Calculated properties

## Ni₄Nb₂TaHfSi₈ [I4mm, no. 107], ferromagnetic
HSEsol results
average DOS within approximately ±0.4 eV of the Fermi level: 0.236 states/eV per atom
electron spin polarization in an energy window around EF: -18.56 %
highest spin magnetic moment among all atomic sites: 0.571 Bohr magnetons